First-principles data

Formula	Symmetry	Functional	Theoretical energy gap [eV]
Li4BeN2	R-3m	DFT-HSE06	3.0